r²SCAN molecular dynamics run on fluorinated monoclinic HfO2(-111) with 18.3 × 10¹⁴ F atoms/cm², recoil ejection of HfF from the surface, kick 25° from the outward normal at a random open azimuth to the group HfF as a whole, which has 3 Hf-O and 4 Hf-F bonds to the surface and whose Hf lies 1.78 Å below the highest atom, 1.31 nm² cell at 0 K, one trajectory after a recoil of 13.0 eV, the departing fragment being the kicked atoms with any ligands that hung on them, less any that have broken away (remark: may be off, as the trajectory didn't conserve energy well) finished: KE_⊥ of the departing fragment at 183.6 fs = 1.15 eV, KE_⊥ of the departing fragment at 226.28 fs = 1.29 eV, KE_⊥ of the departing fragment at 308.32 fs = 0.32 eV, KE_⊥ of the departing fragment at 386.67 fs = 0.51 eV